{"compound": "indium aluminum oxide (InAlO₃)", "space_group": "#160", "system": "-1.5% isotropic strain within the (0001) plane", "method": "rSCAN", "E_strain [meV/atom]": 6.562, "mean biaxial stress (tension positive) [GPa]": -6.123}
{"compound": "gamma-AlTi", "space_group": "#123", "system": "+1% [110] uniaxial strain", "method": "PET-OMat-S (machine-learned potential)", "E_strain [meV/atom]": 0.598, "uniaxial tensile stress (negative in compression) [GPa]": 1.139}
{"compound": "magnesium zinc oxide (MgZn₂O₃)", "space_group": "#139", "system": "-1.5% [001] uniaxial strain", "method": "GGA-PBEsol", "E_strain [meV/atom]": 1.455}
{"compound": "6H-SiC", "system": "+3% [0001] uniaxial strain", "method": "PET-OMat-S (machine-learned potential)", "E_strain [meV/atom]": 14.54, "uniaxial tensile stress (negative in compression) [GPa]": 14.48}
{"compound": "scandium indium nitride (ScInN₂)", "space_group": "#123", "system": "applied [001]–[110] shear of +3.6%", "method": "PET-OMAD-S (machine-learned potential)", "E_strain [meV/atom]": 5.866, "shear stress τ [GPa]": 4.374}
{"compound": "B₂NAs", "space_group": "#115", "system": "+1% isotropic strain within the (100) plane", "method": "revTPSS", "E_strain [meV/atom]": 2.820, "mean biaxial stress (tension positive) [GPa]": 4.902}
{"compound": "calcium magnesium arsenide (CaMg₂As₂)", "space_group": "#164", "system": "+1.5% isotropic strain within the (0001) plane", "method": "PET-MAD-S 1.6 (machine-learned potential)", "E_strain [meV/atom]": 3.923, "mean biaxial stress (tension positive) [GPa]": 1.742}
{"compound": "alpha-Sn", "space_group": "#227", "system": "-0.5% isotropic strain within the (001) plane", "method": "GFN1-xTB (tight binding)", "E_strain [meV/atom]": 0.313, "mean biaxial stress (tension positive) [GPa]": -0.290}
{"compound": "cubic LiI", "system": "+2% [001] uniaxial strain", "method": "GGA-PBEsol", "E_strain [meV/atom]": 1.038, "uniaxial tensile stress (negative in compression) [GPa]": 0.676}
{"compound": "cesium oxide (CsO)", "space_group": "#71", "system": "+2.4% isotropic strain within the (001) plane", "method": "r²SCAN", "E_strain [meV/atom]": 4.073, "mean biaxial stress (tension positive) [GPa]": 1.140}
{"compound": "magnesium zinc oxide (MgZnO₂)", "space_group": "#123", "system": "applied [001]–[100] shear of +3%", "method": "rigid-ion Morse (force field)", "E_strain [meV/atom]": 2.973, "shear stress τ [GPa]": 3.419}
{"compound": "AlB2N2P", "space_group": "P3m1", "system": "-3% biaxial strain in the (0001) plane", "method": "r²SCAN", "E_strain [meV/atom]": 27.91, "mean biaxial stress (tension positive) [GPa]": -16.11}